Q: What does HSE06 hybrid DFT give for N_O-N_O in anatase (TiO2) (charge +1, spin 1/2, about Cs symmetry, nucleus: Ti with 5 O at 1.93 to 2.01 Å and 1 N at 2.05 Å, 2.05 Å from the atom with the most spin) (remark: hardly checked against measurements for such a metal; this charge is never the stable one; much of the isotropic part may be the PAW potential's error; the orbital term is left out, and may be large)?
A: The isotropic hyperfine parameter a for ⁴⁷Ti is 9.70 MHz.

Q: What does DD-PBE0 on HSE06 geometries give for Ag on Ti's site in tetragonal SrTiO3 (I4/mcm) (charge -2, spin 1/2, about Ci symmetry, nucleus: Ti with 6 O at 1.80 to 2.02 Å, 3.89 Å from the atom with the most spin, mean of 2 alike) (remark: hardly checked against measurements for such a metal; some of the distortion may be the host's own)?
A: The isotropic hyperfine parameter a for ⁴⁷Ti is -3.91 MHz and the dipolar hyperfine constant T for ⁴⁷Ti (A∥ = a_iso + 2T) is -0.92 MHz.

Q: What does r²SCAN on HSE06 geometries give for Ti_Ga-V_Ga in monoclinic Ga2O3 (charge +1, spin 1/2, on the Ga site with 4 O at a mean 1.84 Å and the Ga site with 4 O at a mean 1.84 Å, about C2 symmetry, nucleus: Ti with 6 O at 1.86 to 2.05 Å, part of the defect, 3.67 Å from the atom with the most spin) (remark: transition-metal guests' couplings missed their lab check; the ground state is unsure; may be spin-contaminated; in a test radical the isotropic part was over 25% off the all-electron value)?
A: The isotropic hyperfine parameter a for ⁴⁷Ti is -5.01 MHz and the dipolar hyperfine constant T for ⁴⁷Ti (A∥ = a_iso + 2T) is 0.30 MHz.

Q: What does HSE06 hybrid DFT give for Ti_Zr-F_i in monoclinic ZrO2 (charge -2, spin 1/2, about C1 symmetry, nucleus: Ti with 7 O at 1.97 to 2.44 Å, part of the defect and with the most spin) (remark: transition-metal guests' couplings missed their lab check; much of the isotropic part may be the PAW potential's error; the orbital term is left out, and may be large)?
A: The isotropic hyperfine parameter a for ⁴⁷Ti is 41.9 MHz.